| formula | method | result |
|---|---|---|
| Fm-3m PbSe(111) on Fd-3m Si(111), fit 3 | r2SCAN+rVV10 with HSE06 band edges | valence-band edge of PbSe above that of Si 0.510 eV; conduction-band edge of PbSe above that of Si -0.295 eV |
| Cu2O(110) (Pn-3m) with a RbHoSe2(10-14) (R-3m) overlayer | r2SCAN+rVV10 | ideal work of separation 1.08 J/m2; shortest film–substrate distance 2.23 Å; interface dipole -1.50 eV |